Computed values

Within DD-PBE0 on HSE06 geometries, a N-on-O substitution in theta-Al2O3 (C2/m) (charge +2, spin 1/2, on the O site with 3 Al at a mean 1.83 Å, about C1 symmetry, nucleus: O with 4 Al at 1.81 to 2.10 Å, 3.01 Å from the atom with the most spin) is found to have an isotropic ¹⁷O hyperfine constant A_iso of -3.56 MHz, an anisotropic ¹⁷O hyperfine coupling constant b (A∥ = a + 2b) of -2.08 MHz, a ¹⁷O C_Q of -1.12 MHz and a ∫(ρ↑ − ρ↓) dV over the atom's Voronoi cell of 0.011 electrons.
Within r2SCAN on HSE06 geometries, Ni in an interstitial position in monoclinic HfO2 (P2_1/c) (charge +3, spin 1/2, about C1 symmetry, nucleus: O with 1 Ni at 1.83 Å and 3 Hf at 2.18 to 2.22 Å, 1.83 Å from the atom with the most spin, the lower in isotropic coupling's size of 2 such) (remark: in a test radical the isotropic part was over 25% off the all-electron value) is found to have an isotropic ¹⁷O hyperfine constant A_iso of -3.29 MHz and an anisotropic ¹⁷O hyperfine coupling constant b (A∥ = a + 2b) of 4.48 MHz.
A C-on-O substitution in α-quartz SiO2 (charge +1, spin 1/2, about C1 symmetry, nucleus: O with 2 Si at 1.60 to 1.61 Å, 2.63 Å from the atom with the most spin) was studied in DD-PBE0 on HSE06 geometries (remark: this charge is never the stable one), where its isotropic ¹⁷O hyperfine constant A_iso equals -25.0 MHz, its anisotropic ¹⁷O hyperfine coupling constant b (A∥ = a + 2b) equals -2.67 MHz, its ¹⁷O C_Q equals -4.48 MHz and its ∫(ρ↑ − ρ↓) dV over the atom's Voronoi cell equals 0.020 electrons.
Within r2SCAN on HSE06 geometries, an Al-on-Ga substitution complexed with F in an interstitial position in Ga1 In1 O4 Zn1 (P2/m) (Ga and Zn ordered in rows, charge +2, spin 3/2, about C1 symmetry, nucleus: O with 1 Ga at 1.84 Å and 1 Al at 1.96 Å, 3.74 Å from the atom with the most spin) (remark: in a test radical the isotropic part was over 25% off the all-electron value) is found to have an isotropic ¹⁷O hyperfine constant A_iso of -26.2 MHz and an anisotropic ¹⁷O hyperfine coupling constant b (A∥ = a + 2b) of -29.6 MHz.
Within HSE, N on O's site next to a vacancy of O in wurtzite ZnO (P63mc) (charge 0, spin 1/2, about Cs symmetry, nucleus: O with 4 Zn at 1.94 to 1.99 Å, 1.94 Å from the atom with the most spin, mean of 2 alike, the higher in isotropic coupling's size of 2 such) (remark: this charge is never the stable one) is found to have an isotropic ¹⁷O hyperfine constant A_iso of -18.2 MHz, an anisotropic ¹⁷O hyperfine coupling constant b (A∥ = a + 2b) of -3.89 MHz, a ¹⁷O C_Q of -0.84 MHz, an asymmetry of the EFG tensor of 0.34, a ∫(ρ↑ − ρ↓) dV over the atom's Voronoi cell of 0.026 electrons and an atomic s spin population ρ_s (PAW sphere) of 0.002 electrons.
Within r2SCAN on HSE06 geometries, a F-on-O substitution in hexagonal GeO2 (charge 0, spin 1/2, about C1 symmetry, nucleus: O with 2 Ge at 1.73 to 1.78 Å, 1.78 Å from the atom with the most spin) (remark: this charge is never the stable one; in a test radical the isotropic part was over 25% off the all-electron value) is found to have an isotropic ¹⁷O hyperfine constant A_iso of -88.4 MHz and an anisotropic ¹⁷O hyperfine coupling constant b (A∥ = a + 2b) of -13.9 MHz.
A P-on-O substitution in Mg1 O1 (charge +2, spin 1/2, about C2 symmetry, nucleus: O with 6 Mg at 2.08 to 2.14 Å, 3.22 Å from the atom with the most spin, mean of 2 alike) was studied in PBEsol on HSE06 geometries (remark: this charge is never the stable one), where its isotropic ¹⁷O hyperfine constant A_iso equals -4.65 MHz, its anisotropic ¹⁷O hyperfine coupling constant b (A∥ = a + 2b) equals -3.67 MHz, its ¹⁷O C_Q equals 0.63 MHz and its ∫(ρ↑ − ρ↓) dV over the atom's Voronoi cell equals 0.023 electrons.
Within HSE, a Ti-on-Zr substitution in monoclinic ZrO2 (P2_1/c) (charge +1, spin 1/2, about C1 symmetry, nucleus: O with 1 Ti at 1.86 Å and 2 Zr at 2.19 to 2.24 Å, 2.61 Å from the atom with the most spin) (remark: a lower, rearranged state exists) is found to have an isotropic ¹⁷O hyperfine constant A_iso of -13.7 MHz, an anisotropic ¹⁷O hyperfine coupling constant b (A∥ = a + 2b) of -13.2 MHz, a ¹⁷O C_Q of -1.94 MHz, an asymmetry of the EFG tensor of 0.85, a ∫(ρ↑ − ρ↓) dV over the atom's Voronoi cell of 0.079 electrons and an atomic s spin population ρ_s (PAW sphere) of 0.002 electrons.
Within HSE, a vacant Ga site in β-Ga2O3 (charge +1, spin 1, on the Ga site with 4 O at a mean 1.84 Å, about C1 symmetry, nucleus: O with 2 Ga at 1.97 to 1.99 Å, with the most spin) (remark: a lower, rearranged state exists; the state is in doubt) is found to have an isotropic ¹⁷O hyperfine constant A_iso of -23.0 MHz, an anisotropic ¹⁷O hyperfine coupling constant b (A∥ = a + 2b) of -68.0 MHz, a ¹⁷O C_Q of -14.8 MHz, an asymmetry of the EFG tensor of 0.29, a ∫(ρ↑ − ρ↓) dV over the atom's Voronoi cell of 0.940 electrons and an atomic s spin population ρ_s (PAW sphere) of 0.013 electrons.
Within DD-PBE0 on HSE06 geometries, a nitrogen–silicon divacancy in sinoite (Si2N2O) (charge 0, spin 1/2, about C1 symmetry, nucleus: O with 2 Si at 1.66 Å, 3.0 Å from the atom with the most spin) is found to have an isotropic ¹⁷O hyperfine constant A_iso of -7.32 MHz, an anisotropic ¹⁷O hyperfine coupling constant b (A∥ = a + 2b) of -1.65 MHz, a ¹⁷O C_Q of -5.62 MHz and a ∫(ρ↑ − ρ↓) dV over the atom's Voronoi cell of 0.010 electrons.
A Ti-on-In substitution complexed with an O interstitial in bixbyite In2O3 (charge 0, spin 1/2, on the In site with 6 O at a mean 2.19 Å, about C1 symmetry, nucleus: O with 1 Ti at 1.85 Å, 1 O at 2.04 Å and 1 In at 2.15 Å, part of the defect and with the most spin) was studied in r2SCAN on HSE06 geometries (remark: this charge is never the stable one; in a test radical the isotropic part was over 25% off the all-electron value), where its isotropic ¹⁷O hyperfine constant A_iso equals -78.1 MHz and its anisotropic ¹⁷O hyperfine coupling constant b (A∥ = a + 2b) equals -82.8 MHz.